First-principles data

Tl3PaF8 (space group No. 221), gap: HSE06, wavelength: 589, thickness: 500 | r²SCAN with independent particles and HSE06's gap, where absorption reaches 1 per μm | photon energy at which absorption reaches 1 per μm 4.48 eV
SrV2O5 (space group No. 59), gap: HSE06, wavelength: 589, thickness: 500 | r²SCAN+U with independent particles and HSE06's gap, where absorption reaches 1 per μm (remark: by direct transitions alone, 0.07 eV above the indirect gap) | photon energy at which absorption reaches 1 per μm 3.36 eV